Simulation summary

| Crystal | Space group | Case | Method | Result |
|---|---|---|---|---|
| BaCa4Ge3 | P4/mmm | - | r2SCAN | EFG Vzz (Ba) 6.94 ×10²¹ V/m²; asymmetry parameter of the electric field gradient at Ba 0.00; absolute value of eQV_zz/h at the barium nucleus 39.6 MHz; highest zero-field quadrupole resonance frequency of the Ba nuclei 19.8 MHz; EFG Vzz (Ca) -0.50 ×10²¹ V/m²; asymmetry parameter of the electric field gradient at Ca 0.95 |
| tetragonal Si2 Te1 Y5 | I4/mcm, tetragonal | - | r2SCAN | μ_0M_s 0.16 T; spin polarization P at the Fermi energy 49 % |
| hexagonal As3 Cd5 Cl1 O12 | P6₃/m, hexagonal | - | r2SCAN | theoretical energy band gap 1.99 eV |
| orthorhombic As1 Nb1 | Cmcm, orthorhombic | - | r2SCAN | real part of the dielectric constant at a wavelength of 633 nm 5.4; imaginary part of the dielectric function at 633 nm 22 |
| monoclinic Co3 K8 O8 | C2/m, monoclinic | - | r²SCAN+U | ΔEf -1.42 eV per atom |
| rhombohedral Mn1 O8 Pd3 | R-3m, rhombohedral | - | r²SCAN shifted to the HSE06 gap | n⊥c (λ = 589 nm) 2.88; real part of the refractive index for E ∥ c at 589 nm 2.81 |
| C9H6O3W | P21/m | - | r²SCAN+rVV10 | mean atoms-in-molecules (AIM) charge on W 1.48 e; mean atoms-in-molecules (AIM) charge on H 0.12 e; mean atoms-in-molecules (AIM) charge on C 0.16 e; mean atoms-in-molecules (AIM) charge on O -1.23 e |
| hexagonal Au1 Ga1 Y1 | P-6m2, hexagonal | - | r2SCAN | orbital-resolved DOS at EF for Y 4d (eV⁻¹ per Y atom) 0.51; orbital-resolved DOS at EF for Au 5d (eV⁻¹ per Au atom) 0.049; orbital-resolved DOS at EF for Ga 4s (eV⁻¹ per Ga atom) 0.017; orbital-resolved DOS at EF for Ga 4p (eV⁻¹ per Ga atom) 0.19 |
| hexagonal Be1 Li1 Sb1 | P6₃mc, hexagonal | Sb-121 Mossbauer data | r2SCAN | Sb IS vs. InSb 1.91 mm/s; signed quadrupole coupling constant (QCC) of Sb -1.16 mm/s; EFG Vzz (Sb) 2.65 ×10²¹ V/m²; asymmetry parameter of the electric field gradient at Sb 0.00 |
| tetragonal Hg1 Na2 O2 | I4/mmm, tetragonal | - | HSE06 | theoretical energy band gap 2.95 eV |
| TiAl2Ge | I4/mmm | - | r2SCAN | ΔEf -0.38 eV per atom |
| orthorhombic Au1 I1 | Cmme, orthorhombic | - | r²SCAN+rVV10 | mean atoms-in-molecules (AIM) charge on Au 0.05 e; mean atoms-in-molecules (AIM) charge on I -0.05 e |